| formula | symmetry | case | method | result |
|---|---|---|---|---|
| Al3P2As | P3m1 | -1.2% biaxial strain in the (0001) plane | HSE06@PBE | calculated band-gap energy 1.91 eV |
| orthorhombic InAl₂N₂As | #44 | - | PET-OMAD-S (machine-learned potential) | atomic volume 15.2 A^3/atom |